hafnium tungsten nitride HfW$_2$N (P4/nmm) / PET-OMAD-S (machine-learned potential) / shear modulus (Hill average): 138.6 GPa / Young's modulus (Hill average): 355.9 GPa / elastic constant C11: 428.8 GPa / elastic constant C12: 200.2 GPa / elastic constant C13: 186.4 GPa / elastic constant C33: 465.9 GPa
In$_6$PAs$_5$ (C222) / PET-MAD-S 1.6 (machine-learned potential) / elastic Debye temperature: 234.0 K
hafnium zirconium tin sulfide Hf$_2$ZrSnS$_8$ (P$\bar{1}$), P$\bar{1}$ configuration / rev-vdW-DF2 / volume: 22.5 Å³/atom
RuCu$_5$ intermetallic (P4/mmm) / HSE06 / formation energy: 0.14 eV/atom
Co$_2$Al$_3$ intermetallic (I4/mmm) / HSE06 / magnetic moment: 0.25 μB/atom
ordered In$_{0.2}$Ga$_{0.8}$As (Cm) / r²SCAN / formation energy: -0.43 eV/atom
Mo$_2$RhNi intermetallic (P4/mmm) / LDA / density of states within about 0.2 eV of the Fermi level: 0.877 states/eV per atom / mean Fermi velocity: 4.024 10⁵ m/s
SnVS$_2$Se$_2$ (Pm), (100) in-plane biaxial strain of +4.5%, no out-of-plane cell relaxation / r²SCAN+rVV10 / density of states within about 0.2 eV of the Fermi level: 0.415 states/eV per atom / spin polarisation near the Fermi level: 57.87 % / largest spin moment on one atom: 1.209 μB
MgCoSn intermetallic (P4/nmm) / r²SCAN (remark: doubtful) / shear modulus (Hill average): 28.97 GPa / Young's modulus (Hill average): 76.50 GPa / elastic constant C11: 145.6 GPa / elastic constant C12: 17.29 GPa / elastic constant C13: 43.40 GPa / elastic constant C33: 141.2 GPa
W2CoNi2Si4 (P3m1) / SevenNet-l3i5 (machine-learned potential) (remark: doubtful: it relaxed to a cell whose proportions differ from the given one's by over 8%) / volume: 14.0 Å³/atom
Hf$_2$MnAu$_9$ intermetallic (P4/mmm), constrained to the Nb$_2$MnAu$_9$ lattice / r²SCAN / density of states within about 0.4 eV of the Fermi level: 0.682 states/eV per atom / spin polarisation near the Fermi level: -8.07 % / largest spin moment on one atom: 4.547 μB
titanium silicide Ti$_5$Si (R32), at p = 5 GPa / AM05 / density of states within about 0.2 eV of the Fermi level: 0.938 states/eV per atom
Sc$_4$AsSe$_3$ (I4/mmm) / HSE12s+SOC / volume: 20.2 Å³/atom
titanium niobium sulfide TiNb$_3$S$_8$ (P$\bar{3}$m1), (0001) in-plane biaxial strain of -3%, no out-of-plane cell relaxation / LDA / density of states within about 0.4 eV of the Fermi level: 0.457 states/eV per atom
FeCl$_2$F$_6$ (R$\bar{3}$) / MN12-SX / magnetic moment: 0.22 μB/atom
Bi$_2$AuS$_3$F (P2$_1$/m) / PET-MAD-S 1.6 (machine-learned potential) (remark: without LO-TO splitting) / highest zone-center phonon: 307 cm-1
Y$_2$ZnGeN$_4$ (I$\bar{4}$2m) / evGW0@PBEsol / calculated band gap: 1.49 eV
MgSbTe$_2$Br (C2/m), constrained to the MgSbTe$_2$I lattice / PET-OMAD-S (machine-learned potential) / shear modulus (Hill average): 9.22 GPa / Young's modulus (Hill average): 23.18 GPa / Poisson's ratio (Hill average): 0.257 / longitudinal speed of sound in a polycrystal: 2.367 km/s / transverse speed of sound in a polycrystal: 1.353 km/s / elastic Debye temperature: 141.4 K
ZrAlFe$_3$Co intermetallic (R3m) / GGA-PBEsol (remark: not the ground state) / formation energy: -0.32 eV/atom
ZnTe (P6422) / AM05 / electron effective mass: 0.05 m_e [observed: ZnTe (phase not stated): electron mass 0.122 m_e (3.5 K, cyclotron resonance)]
Rb4PtAs2 (R-3m) / GGA-PBEsol / volume: 38.9 Å³/atom
barium strontium thallium selenide BaSrTl$_4$Se$_4$ (P2/m) / r²SCAN / hole mass (harmonic mean over directions): 0.346 m_e
Sc$_2$Si$_4$O$_{11}$ (P$\bar{1}$) / r²SCAN+rVV10 / electron effective mass: 1.40 m_e
Mn2GeBr6 (P-31m) / LDA / volume: 25.5 Å³/atom